First-principles data

diffusion of subsurface H toward the stepped Ru(101̄5) surface, 1.0 H atoms/nm², from its most stable site 2.15 to 4.3 Å deep to that up to 2.15 Å deep | r2SCAN+rVV10 on rescaled rev-vdW-DF2 geometries (remark: not checked against measurements; not the effective barrier, as the route passes a lower minimum that would trap the atom) | E_TS − E_IS without zero-point energy: 0.57 eV
inward diffusive transport of nitrogen at the aluminum termination of θ-CuAl₂(001), the most weakly bound atom of an adsorbed layer of 9.6 N atoms/nm² (7 per cell), with the others left on the surface, from its most stable site up to 2.15 Å deep to that 2.15 to 5 Å deep | r2SCAN+rVV10 on rescaled rev-vdW-DF2 geometries (remark: not checked against measurements; the layer reconstructs the surface, and other reconstructions may be lower; a whole plane shifted sideways, so it may depend on the slab's size; metastable, as a structure with another adatom moved lies lower; the saddle leads to a state with another adatom moved; not the effective barrier, as the route passes a lower minimum that would trap the atom) | E_TS − E_IS without zero-point energy: 1.60 eV
outward F diffusion at NiSi(010) (Ni/Si termination), axes b < a < c, the most weakly bound atom of an adsorbed layer of 5.2 F atoms/nm² (3 per cell), with the others left on the surface, from its most stable site up to 2.15 Å deep to that on the surface | BEEF-vdW on rescaled rev-vdW-DF2 geometries (remark: not checked against measurements; a host atom moved far off its site; metastable, as a structure with a displaced host atom lies lower; the saddle leads to a state with a displaced host atom; not the effective barrier, as the route passes a lower minimum that would trap the atom) | E_TS − E_IS without zero-point energy: 0.11 eV
penetration of atomic fluorine into the aluminum-terminated (110) surface of Al₃Ti, the most weakly bound atom of an adsorbed layer of 5.7 F atoms/nm² (4 per cell), with the others left on the surface, from its most stable site up to 2.15 Å deep to that 2.15 to 5 Å deep | BEEF-vdW on rescaled rev-vdW-DF2 geometries (remark: not checked against measurements; not the effective barrier, as the route passes a lower minimum that would trap the atom) | E_TS − E_IS without zero-point energy: 0.81 eV
outward C diffusion at NiAl(100) (Al-terminated), 1.5 C atoms/nm², from its most stable site 2.15 to 4.3 Å deep to that up to 2.15 Å deep | RPBE on rescaled rev-vdW-DF2 geometries (remark: not checked against measurements; not the effective barrier, as the route passes a lower minimum that would trap the atom) | E_TS − E_IS without zero-point energy: 0.07 eV
B out-diffusion at the Si-terminated hex-MoSi₂(101̄1) surface, 1.4 B atoms/nm², from its most stable site 2.15 to 4.3 Å deep to that up to 2.15 Å deep | BEEF-vdW on rescaled rev-vdW-DF2 geometries (remark: not checked against measurements; the saddle leads to a state with a displaced host atom; not the effective barrier, as the route passes a lower minimum that would trap the atom) | E_TS − E_IS without zero-point energy: 0.66 eV
inward diffusion of P at the Si-terminated PtSi(011) surface, axes b < a < c, 1.3 P atoms/nm², from its most stable site up to 2.37 Å deep to that 2.37 to 4.73 Å deep | BEEF-vdW on rescaled rev-vdW-DF2 geometries (remark: not checked against measurements; metastable, as a structure with a displaced host atom lies over 1 eV lower; the saddle leads to a state with a displaced host atom; not the effective barrier, as the route passes a lower minimum that would trap the atom) | E_TS − E_IS without zero-point energy: 1.77 eV